First-principles data

rev-vdW-DF2 predicts that the reaction Ti(C6H6)2* → Ti(cyclo[CCHCHCHCHCH])(C6H6)* + H* on Si-terminated C54-TiSi2(111) precovered with 7.7 CH3 per nm² (1.82 nm² cell) (remark: the surface itself rearranges; the layer rearranges into a higher form than its reference, and a lower one may exist; the barrier may be too low, as DFT didn't follow the whole path) has a stretched C-H bond length in the TS geometry (bond breaking) of 1.66 Å, a rigid-slab imaginary frequency at the first-order saddle point, given as a positive number of 711 cm-1, a q_ads(TS), net Bader charge of -0.50 e and a zero-point energy contribution to the forward activation barrier of -0.14 eV.
r2SCAN gives interstitial Cd (Cd_i) diffusion in MoC (space group #187) a cadmium Bader net charge in the minimum-energy state of -0.02 e, a local magnetic moment on Cd in the most stable configuration of 0 Bohr magnetons, a relaxation volume Ω_rel of the lowest-energy state of 21.4 Å³, a nearest cadmium-carbon separation in the lowest-energy state of 2.07 Å and a nearest cadmium-molybdenum separation in the lowest-energy state of 2.34 Å.